First-principles data

GeSi2O6 (C222, no. 21), +3% biaxial strain in the (010) plane by SevenNet-l3i5 (machine-learned potential) -> volume 15.2 Å³ per atom
AlGa5N6 (P3m1, no. 156) by PET-OMAD-S+D3(BJ) (machine-learned potential) -> volume 11.0 Å³ per atom
Cu2In2S3Se (C2) by DFT (PBE) -> volume 22.9 Å³ per atom
Na2VGe3O9 (P63/m) by PBE+U -> largest spin moment on one atom 1.010 μB